Simulation summary

We ran HISS on AgYSSe (R3m) (remark: without LO-TO splitting) and found that its highest Γ-point phonon frequency is 251 cm⁻¹.
We ran PET-OMAD-S (machine-learned potential) on BiIrTi (F-43m) (remark: without LO-TO splitting) and found that its highest Γ-point phonon frequency is 195 cm⁻¹.
When Ag5Cu2 (C2/m) (constrained to the Pt2Ag5 lattice) is calculated with r²SCAN (remark: without LO-TO splitting), the highest Γ-point phonon frequency is 155 cm⁻¹.
When TiNbGaAl (Pmmm) (-2% biaxial strain in the (100) plane) is calculated with r²SCAN (remark: without LO-TO splitting), the highest Γ-point phonon frequency is 347 cm⁻¹.
We ran PBEsol on BiInPb2S5 (Cmc21) (constrained to the Ba2BiInS5 lattice) (remark: without LO-TO splitting) and found that its highest Γ-point phonon frequency is 325 cm⁻¹.
When PbRu (Pm-3m) (constrained to the RuSn lattice) is calculated with LDA (remark: without LO-TO splitting), the highest Γ-point phonon frequency is 181 cm⁻¹.
We ran r²SCAN on Ga7AlAs7Bi (R3m) (remark: without LO-TO splitting) and found that its highest Γ-point phonon frequency is 373 cm⁻¹.
When LaRhSn3 (I4mm) is calculated with r²SCAN (remark: without LO-TO splitting), the highest Γ-point phonon frequency is 227 cm⁻¹.